DFT results

formula & space group & system & functional & shortest Pd–Ge bond length, q = +1 [Å] & off-centre displacement of the Pd atom at charge +1 [Å] \\
\hline
zinc-blende Ge$_{0.5}$Si$_{0.5}$ & No. 216 & palladium dopant on a silicon site ($\mathrm{Pd_{Si}}$) & hybrid DFT (HSE06) & 2.45 & 0.01 \\